Calculated properties

strained cells' levels (r²SCAN, without spin-orbit coupling) run on Au2Ba4O7 in P21/c, monoclinic finished: holes' deformation potential = 0.6 eV
strained cells' levels (r²SCAN, without spin-orbit coupling) run on AlZnPSe in Pca21, orthorhombic, temperature: 900, bands: hse06, carriers: holes, doping: 19 finished: holes' deformation potential = 2.3 eV
strained cells' levels (r²SCAN, without spin-orbit coupling) run on beta-GaSe in P63/mmc, hexagonal, temperature: 300, bands: hse06, carriers: holes, doping: 19 finished: holes' deformation potential = 3.3 eV
strained cells' levels (r²SCAN, without spin-orbit coupling) run on ScY2N3 in P-3m1, trigonal finished: holes' deformation potential = 3.3 eV
strained cells' levels (r²SCAN, without spin-orbit coupling) run on Ba3IrC3N3 in P63/m, hexagonal finished: holes' deformation potential = 1.7 eV
strained cells' levels (r²SCAN, without spin-orbit coupling) run on ordered Mg0.75Hg0.25Se in P-43m, cubic finished: holes' deformation potential = 1.1 eV
strained cells' levels (r²SCAN, without spin-orbit coupling) run on ordered ZnTe0.25S0.75 in Pmn21, orthorhombic finished: holes' deformation potential = 2.2 eV
strained cells' levels (r²SCAN, without spin-orbit coupling) run on Bi2Se2S in Pnma, orthorhombic finished: holes' deformation potential = 1.7 eV
strained cells' levels (r²SCAN, without spin-orbit coupling) run on Bi2CaTe4 in R-3m, rhombohedral finished: holes' deformation potential = 4.4 eV
strained cells' levels (r²SCAN, without spin-orbit coupling) run on chalcopyrite AlCuSe2 finished: holes' deformation potential = 0.7 eV
strained cells' levels (r²SCAN, without spin-orbit coupling) run on Mg3TeSe2 in Cc, monoclinic finished: holes' deformation potential = 2.2 eV
strained cells' levels (r²SCAN, without spin-orbit coupling) run on half-Heusler NiScSb in F-43m, cubic finished: holes' deformation potential = 2.3 eV